Simulation summary

* TiSi$_2$ [Cmcm, no. 63], N$_{\mathrm{i}}$ migration, ∥ [001] (fastest axis), P_N$_2$ = 1 bar, hypothetical dilute solid solution with no compound formed: r2SCAN+rVV10 + harmonic transition-state theory on rescaled r2SCAN geometries and vibrations (remark: not checked against measurements; an unconverged hop may be higher) log₁₀[Φ/(atoms m⁻¹ s⁻¹)] at 100 °C -11.0, log₁₀[Φ/(atoms m⁻¹ s⁻¹)] at 400 °C 1.9, log₁₀[Φ/(atoms m⁻¹ s⁻¹)] at 800 °C 7.9
* Al$_3$Nb [I4/mmm, no. 139], S$_{\mathrm{i}}$ migration, approximately isotropic, value for the fastest direction, H$_2$S and H$_2$ at 1 bar each, hypothetical dilute solid solution with no compound phases: r2SCAN+rVV10 + harmonic transition-state theory on rescaled r2SCAN geometries and vibrations (remark: not checked against measurements; reaching this path from the most stable site may cost more) log₁₀[Φ/(atoms m⁻¹ s⁻¹)] at 100 °C -47.0, log₁₀[Φ/(atoms m⁻¹ s⁻¹)] at 400 °C -17.2, log₁₀[Φ/(atoms m⁻¹ s⁻¹)] at 800 °C -3.2
* AlTiN$_2$ [I4$_1$/amd, no. 141], Ar$_{\mathrm{i}}$ migration, resting configuration: Ar substituting for N, displaced N atom pushed off its site, maximum-diffusivity direction within the (001) plane, P_Ar = 1 bar, dilute solution assumed, no compound formed: RPBE + harmonic transition-state theory on rescaled r2SCAN geometries and vibrations (remark: not checked against measurements; the small cell strains the interstitial, raising its energy; the small cell strains the saddle, raising its energy) log₁₀[Φ/(atoms m⁻¹ s⁻¹)] at 100 °C -200.1, log₁₀[Φ/(atoms m⁻¹ s⁻¹)] at 400 °C -104.2, log₁₀[Φ/(atoms m⁻¹ s⁻¹)] at 800 °C -59.7
* MoN [Pnma, no. 62], F$_{\mathrm{i}}$ migration, ∥ [010] (fastest axis), P_F$_2$ = 1 bar, hypothetical dilute solid solution with no compound formed: PBEsol + harmonic transition-state theory on rescaled r2SCAN geometries and vibrations (remark: not checked against measurements; the defect's cell may have distorted, which slightly raises its energy; the small cell strains the saddle, raising its energy) log₁₀[Φ/(atoms m⁻¹ s⁻¹)] at 100 °C -38.1, log₁₀[Φ/(atoms m⁻¹ s⁻¹)] at 400 °C -13.3, log₁₀[Φ/(atoms m⁻¹ s⁻¹)] at 800 °C -1.8
* NbSi$_2$ [P6$_2$22, no. 180], B$_{\mathrm{i}}$ migration, along the fastest axis, parallel to the (001) plane, B$_2$H$_6$ and H$_2$ partial pressures of 1 bar each, dilute-solution approximation, compound formation neglected: PBEsol + harmonic transition-state theory on rescaled r2SCAN geometries and vibrations (remark: not checked against measurements; beyond the dilute limit, so only a formal value) log₁₀[Φ/(atoms m⁻¹ s⁻¹)] at 400 °C 5.1, log₁₀[Φ/(atoms m⁻¹ s⁻¹)] at 800 °C 13.7
* TiB$_2$ [P6/mmm, no. 191], N$_{\mathrm{i}}$ migration, parallel to [001], where diffusion is fastest, NH$_3$ and H$_2$ partial pressures of 1 bar each, dilute-solution approximation, ignoring compound formation: RPBE + harmonic transition-state theory on rescaled r2SCAN geometries and vibrations (remark: not checked against measurements; one hop wasn't confirmed by a DFT saddle, so a barrier may be higher; reaching this path from the most stable site may cost more) log₁₀[Φ/(atoms m⁻¹ s⁻¹)] at 100 °C -54.4, log₁₀[Φ/(atoms m⁻¹ s⁻¹)] at 400 °C -19.7, log₁₀[Φ/(atoms m⁻¹ s⁻¹)] at 800 °C -3.5
* TaSi2 [P6222], B migration by the interstitial mechanism, in the fastest direction, within the (001) plane, under 1 bar each of B2H6 and H2, as if the solution stayed dilute and no compound formed: PBEsol + harmonic transition-state theory on rescaled r2SCAN geometries and vibrations (remark: not checked against measurements) log₁₀[Φ/(atoms m⁻¹ s⁻¹)] at 100 °C -18.6, log₁₀[Φ/(atoms m⁻¹ s⁻¹)] at 400 °C 2.1, log₁₀[Φ/(atoms m⁻¹ s⁻¹)] at 800 °C 11.8
* Pd2Si [P-62m], Cl migration by the interstitial mechanism, on the way Cl takes a site of Pd and pushes that atom out, in the fastest direction, nearly isotropic, under 1 bar of Cl2, as if the solution stayed dilute and no compound formed: r2SCAN + harmonic transition-state theory (remark: not checked against measurements; the whole cell distorts at a saddle, so it may depend much on the cell's size; the small cell strains the saddle, raising its energy; the barrier within one plane is at rougher settings; one hop wasn't confirmed by a DFT saddle, so a barrier may be higher; a lower path may have been missed) log₁₀[Φ/(atoms m⁻¹ s⁻¹)] at 100 °C -40.3, log₁₀[Φ/(atoms m⁻¹ s⁻¹)] at 400 °C -14.5, log₁₀[Φ/(atoms m⁻¹ s⁻¹)] at 800 °C -2.2
* VC [Fm-3m, no. 225], F$_{\mathrm{i}}$ migration, F replacing C at rest, the C atom kicked out, gas reference HF and H$_2$ at 1 bar each, dilute, no compounds formed: r2SCAN+rVV10 + harmonic transition-state theory on rescaled r2SCAN geometries and vibrations (remark: not checked against measurements; run without spin, though r2SCAN would give the crystal moments; the small cell strains the saddle, raising its energy; a lower path may have been missed) log₁₀[Φ/(atoms m⁻¹ s⁻¹)] at 100 °C -73.7, log₁₀[Φ/(atoms m⁻¹ s⁻¹)] at 400 °C -32.4, log₁₀[Φ/(atoms m⁻¹ s⁻¹)] at 800 °C -13.2
* MoP [P-6m2, no. 187], O$_{\mathrm{i}}$ migration, approximately isotropic, value for the fastest direction, H$_2$O and H$_2$ at 1 bar each, hypothetical dilute solid solution with no compound phases: r2SCAN + harmonic transition-state theory (remark: not checked against measurements) log₁₀[Φ/(atoms m⁻¹ s⁻¹)] at 100 °C -45.3, log₁₀[Φ/(atoms m⁻¹ s⁻¹)] at 400 °C -15.8, log₁₀[Φ/(atoms m⁻¹ s⁻¹)] at 800 °C -2.0
* NiSi$_2$ [Fm-3m, no. 225], F$_{\mathrm{i}}$ migration, at 1 bar F$_2$, assuming a dilute solution and no compound formation: r2SCAN + harmonic transition-state theory (remark: not checked against measurements; beyond the dilute limit, so only a formal value) log₁₀[Φ/(atoms m⁻¹ s⁻¹)] at 100 °C 9.4
* Mo3Si [Pm-3n], N migration by the interstitial mechanism, under 1 bar each of NH3 and H2, as if the solution stayed dilute and no compound formed: PBEsol + harmonic transition-state theory on rescaled r2SCAN geometries and vibrations (remark: not checked against measurements) log₁₀[Φ/(atoms m⁻¹ s⁻¹)] at 100 °C -26.0, log₁₀[Φ/(atoms m⁻¹ s⁻¹)] at 400 °C -3.7, log₁₀[Φ/(atoms m⁻¹ s⁻¹)] at 800 °C 6.8
* V2N [P-31m], C migration by the interstitial mechanism, on the way C takes a site of N and pushes that atom out, in the fastest direction, along [001], under 1 bar each of CH4 and H2, as if the solution stayed dilute and no compound formed: r2SCAN+rVV10 + harmonic transition-state theory on rescaled r2SCAN geometries and vibrations (remark: not checked against measurements; the lowest interstitial has a host atom off its site, which may take a high barrier to reach; in the undisturbed crystal it would dissolve less, bind to vacancies more strongly and perhaps move faster; one saddle of the network is mostly a move of host atoms, with an assumed prefactor) log₁₀[Φ/(atoms m⁻¹ s⁻¹)] at 100 °C -17.5
* Ta$_2$C [P-3m1, no. 164], F$_{\mathrm{i}}$ migration, fastest direction, in the (001) plane, at 1 bar F$_2$, assuming a dilute solution and no compound formation: RPBE + harmonic transition-state theory on rescaled r2SCAN geometries and vibrations (remark: not checked against measurements; one saddle of the network is mostly a move of host atoms, with an assumed prefactor; beyond the dilute limit, so only a formal value) log₁₀[Φ/(atoms m⁻¹ s⁻¹)] at 100 °C -0.4
* Mo3Al [Pm-3n], P migration by the interstitial mechanism, under 1 bar of P2, as if the solution stayed dilute and no compound formed: r2SCAN + harmonic transition-state theory (remark: not checked against measurements) log₁₀[Φ/(atoms m⁻¹ s⁻¹)] at 100 °C -31.5, log₁₀[Φ/(atoms m⁻¹ s⁻¹)] at 400 °C -9.6, log₁₀[Φ/(atoms m⁻¹ s⁻¹)] at 800 °C 0.6
* Mo2C [Pbcn], F migration by the interstitial mechanism, in the fastest direction, along [001], under 1 bar each of HF and H2, as if the solution stayed dilute and no compound formed: r2SCAN+rVV10 + harmonic transition-state theory on rescaled r2SCAN geometries and vibrations (remark: not checked against measurements) log₁₀[Φ/(atoms m⁻¹ s⁻¹)] at 100 °C -29.6, log₁₀[Φ/(atoms m⁻¹ s⁻¹)] at 400 °C -8.7, log₁₀[Φ/(atoms m⁻¹ s⁻¹)] at 800 °C 1.1